r2SCAN meta-GGA run on ZnBaGeSe4 [Ama2] finished: formation energy = -1.1 eV per atom